Computed values

According to r²SCAN, Cs$_{2}$TaBrI$_{5}$ (No. 107) has a cell parameter a of 8.245 Å and a unit-cell parameter c of 11.37 Å.
At the r²SCAN level, a Pb$_\text{In}$ center in ordered In$_{0.25}$Al$_{0.75}$As (No. 25) (1 out of 4) shows a cell parameter a of 4.090 Å, a b-axis lattice constant of 8.224 Å, a unit-cell parameter c of 5.816 Å, a mean dopant-site bond length (CN = 4) of 2.773 Å and a per-atom volume change ΔV/V$_{0}$ of 1.339 %.
According to r²SCAN, Ba$_{8}$CuGa$_{2}$ (No. 12) has a cell parameter a of 21.15 Å, a b-axis lattice constant of 5.711 Å, a unit-cell parameter c of 8.051 Å, a density ρ of 4.592 g/cm3, an average nearest-neighbor distance of 3.448 Å and an angle between the a and c axes of the conventional cell of 104.6 degrees.
According to r²SCAN, CaMgSc$_{2}$Zn$_{4}$ (No. 166) has a cell parameter a of 4.752 Å, a unit-cell parameter c of 23.73 Å, a density ρ of 4.465 g/cm3, an average nearest-neighbor distance of 2.852 Å and a min. internuclear distance of 2.819 Å.
At the r²SCAN level, a Se$_\text{O}$ center (site 2 of 3) in Bi$_{2}$Ge$_{2}$O$_{7}$ (No. 12) (1 out of 21) shows a cell parameter a of 7.266 Å, a unit-cell parameter c of 5.043 Å, an average distance from the impurity site to its closest neighbour of 2.259 Å and a per-atom volume change ΔV/V$_{0}$ of 2.053 %.
At the r²SCAN level, Sc$_{4}$AsBi$_{3}$ (No. 65) shows a cell parameter a of 8.363 Å, a b-axis lattice constant of 11.77 Å, a unit-cell parameter c of 4.139 Å, a density ρ of 7.190 g/cm3, an average nearest-neighbor distance of 2.883 Å and a mean nearest-neighbour (NN) distance of arsenic for a coordination number of 6 of 2.828 Å.
According to r²SCAN, a Si$_\text{N}$ center in MgHfN$_{2}$ (No. 166) (1 out of 14) has a cell parameter a of 3.239 Å, a unit-cell parameter c of 15.48 Å, a mean dopant-site bond length (CN = 6) of 2.498 Å and a per-atom volume change ΔV/V$_{0}$ of 5.360 %.
According to r²SCAN, NbW$_{2}$Mo$_{3}$ (No. 65) has a cell parameter a of 4.502 Å, a b-axis lattice constant of 9.554 Å, a unit-cell parameter c of 4.481 Å, a density ρ of 12.89 g/cm3, an average nearest-neighbor distance of 2.740 Å and a min. internuclear distance of 2.731 Å.